CuBe (space group Pm-3m) was studied in DFT-HSE06 (remark: not checked against measurements), where its Fermi surface area summed over both spins equals 48.2 Å⁻², its mean Fermi velocity equals 14.3 ×10⁵ m/s and its density of states at the Fermi level equals 0.200 states/(eV atom).

A C atom (bonded to H, O and C, and to N of the surface) of intact adsorbed MeCHO on a-Si$_{3}$N$_{4}$ with 4.3 NH$_{2}$/nm² and 4.3 NH/nm² (adsorbed at a surface density of 0.86 × 10¹⁴ per cm²) was studied in r²SCAN ΔSCF on r²SCAN+rVV10 geometries (remark: not checked against measurements; one small patch, and a learned potential made the glass; the surface is metastable, as it has a lower form; at best metastable, as a reacted form is lower), where its core-level C 1s binding-energy shift (relative to C bonded to H, O and C in gaseous MeCHO) equals -2.97 eV, its initial-state part of the C 1s shift (relative to C bonded to H, O and C in gaseous MeCHO) equals -0.73 eV and its final-state (screening) part of the C 1s shift (relative to C bonded to H, O and C in gaseous MeCHO) equals -2.24 eV.

Within B2GP-PLYP-D3(BJ)//ωB97X-D3(BJ), gaseous Mo(MeCp)(CO) (name: carbonyl(methylcyclopentadienyl)molybdenum) (remark: not checked against measurements; a ground state's spin is unsure; spin-contaminated; an electronic state is unsure) is found to have an adiabatic electron affinity of 0.65 eV and an anion vertical detachment energy of 0.82 eV.

the reaction CH2CHCH2* + O* → CH2CCH2* + OH* on Ru(0001) was studied in harmonic transition-state theory on rev-vdW-DF2 (remark: this method missed its lab check on barriers), where its log10 of the forward rate constant in s⁻¹ (200 °C, per site at unit coverages) equals -2.3, its log10 of the forward rate constant in s⁻¹ (300 °C, per site at unit coverages) equals 0.5, its log10 of the forward rate constant in s⁻¹ (400 °C, per site at unit coverages) equals 2.4 and its log10 of the backward rate constant in s⁻¹ (300 °C, per site at unit coverages) equals 5.4.

Within PBEsol at r²SCAN's lattice, a complex of substitutional B on the Ga site and substitutional F on the N site (B$_\text{Ga}$–F$_\text{N}$) in wurtzite GaN (space group P6$_{3}$mc) (charge 0, C3v symmetry, local vibrational mode: the 2nd highest of 5, 2-fold degenerate) (remark: may lie within the host's longitudinal optical band) is found to have a harmonic wavenumber of 785 cm-1.

N on O's site next to interstitial H in HfSiO4 (space group I41/amd) (charge +1, spin 1/2, about C1 symmetry, nucleus: Si with 3 O at 1.60 to 1.61 Å and 1 N at 1.75 Å, 1.75 Å from the atom with the most spin) was studied in DD-PBE0 on HSE06 geometries (remark: this charge is never the stable one), where its net spin on the atom (in its Voronoi cell) equals -0.002 electrons.

An O atom (bonded to 3 In; 2.72 Å from the defect) at interstitial H (charge -1; as a hydroxyl; nearest metals Zn at 2.6 Å, In at 2.6 Å, Zn at 3.0 Å, In at 3.0 Å and In at 3.2 Å) in amorphous In-Ga-Zn-O (In:Ga:Zn = 5:1:3) was studied in DFT-r2SCAN (remark: not checked against measurements; a learned potential made the glass; it may ionize in a larger cell; metals trap two of the electrons, and in HSE06 such forms are almost never as stable as charge +1; includes a lasting rearrangement of the glass; without the cell's charged background, about 0.2 eV higher per unit of positive charge; with the core hole its sign may differ), where its initial-state O 1s binding-energy shift (relative to its element's mean in the defect-free film) equals -0.72 eV and its initial-state O 1s binding-energy shift (relative to the same atom without the defect) equals -0.47 eV.

Within HSE06 on r²SCAN geometries, an O atom (bonded to 3 Ga; 3.94 Å from the defect) at interstitial H (charge -1; as a hydroxyl; nearest metals In at 2.6 Å, In at 2.7 Å, Ga at 2.8 Å, In at 2.8 Å and In at 3.0 Å) in amorphous InGaZnO4 (cooled at 270 K/ps) (remark: such values missed their lab check; a learned potential made the glass; metals trap two of the electrons, and in HSE06 such forms are almost never as stable as charge +1; includes a lasting rearrangement of the glass) is found to have a quadrupole coupling C_Q of ¹⁷O of 5.80 MHz.